DFT results

[one-shot HSE06 on r2SCAN+rVV10 orbitals and geometries] freestanding HfO₂ membrane with (1̄11) faces and 5 cation layers, derived from the monoclinic P21/c polymorph, with 3 H2O taken up on each face per 44 Å² cell (remark: not checked against measurements; sensitive to the arrangement of H): ionization energy shift with respect to the bare film (referenced to the bulk band edge, average of both faces) = -1.20 eV